Simulation summary

cleavage of the CF3CO–OH bond in gas-phase CF3COOH, parent molecule: trifluoroacetic acid / PBE0-D3(BJ)//ωB97X-D3(BJ) (remark: not checked against measurements) / bond strength (BDE, 0 K) 4.63 eV
gas-phase bond fission of GaFCl yielding GaCl + F / ωB97M-V//ωB97X-D3(BJ) (remark: not checked against measurements) / bond strength (BDE, 0 K) 3.01 eV
gas-phase bond fission of C2F5Cl yielding CF2ClCF2 + F, parent molecule: chloropentafluoroethane / ωB97M-V//ωB97X-D3(BJ) (remark: not checked against measurements) / bond strength (BDE, 0 K) 5.32 eV
the gas-phase dissociation Ti(OH)3 → Ti(OH)2 + OH / B2GP-PLYP-D3(BJ)//ωB97X-D3(BJ) (remark: not checked against measurements) / bond strength (BDE, 0 K) 5.06 eV
cleavage of the Ni(CO)–N2 bond in gas-phase Ni(CO)(N2) / r²SCAN-D4//ωB97X-D3(BJ) (remark: not checked against measurements) / bond strength (BDE, 0 K) 1.46 eV
gas-phase dissociation Al(O)Me → AlO + CH3 / PBE0-D3(BJ)//ωB97X-D3(BJ) (remark: not checked against measurements) / bond strength (BDE, 0 K) 3.00 eV
gas-phase bond fission of TaOF yielding TaO + F / ωB97M-V//ωB97X-D3(BJ) (remark: not checked against measurements; spin-contaminated) / bond strength (BDE, 0 K) 5.90 eV
gas-phase bond fission of MoOBr yielding MoO + Br / r²SCAN-D4//ωB97X-D3(BJ) (remark: not checked against measurements) / bond strength (BDE, 0 K) 4.12 eV